r2SCAN meta-GGA gives the (10$\bar{1}$0) Al$_{2}$Si$_{2}$O$_{7}$ surface [P$\bar{3}$1m] a surface energy of 1.39 J m-2.
HSE06 hybrid DFT gives Li6MgTe4 [Fd-3m] a calculated band-gap energy of 3.29 eV.
r2SCAN meta-GGA gives TiO2 [Pbcn] a static relative permittivity ε$_{r}$ screening a point charge of 304.5.
r2SCAN meta-GGA gives Pt$_{2}$As [P6$_{3}$/mmc] an average volume per atom of 17.1 Å³/atom.
r2SCAN meta-GGA gives Mg$_{3}$HgB$_{6}$O$_{13}$ [R3m] a theoretical density of 4.19 g cm⁻³, an energy above the convex hull of competing phases of 23 meV atom⁻¹ and a cohesive energy of 6.00 eV per atom.
DFT (PBEsol) gives LaRh$_{2}$B$_{2}$ [I4/mmm] a calculated band-gap energy of 0.00 eV.
DFT (PBEsol) predicts that Ti$_{21}$N$_{23}$ [P4/mmm] has a G of 157 GPa and a Young's modulus E of 396 GPa.
r2SCANh predicts that Zn$_{3}$Be$_{9}$PoSe$_{11}$ [P3m1] has a calculated band gap with SOC of 2.72 eV, a theoretical density of 4.91 g cm⁻³ and an energy above the convex hull of competing phases of 65 meV atom⁻¹.